## Si in Fd-3m, interstitial Al at the perfect 60° dislocation, Burgers vector 1/2⟨110⟩, line along ⟨110⟩, glide plane (111), core structure: glide set, with a 5/7 ring and its core atoms paired along the line, one defect per 15.4 Å of line
r2SCAN meta-GGA results
nearest-neighbor distance of Al at the dislocation core, charge state +1: 2.74 Å
Löwdin Q(Al), core site, charge state +1: 0.26 e
distance from the dislocation core center to the most stable site, q = +1: 0.9 Å
excess Voronoi volume of its most stable site in the clean dislocation core, for charge state +1: 6.4 %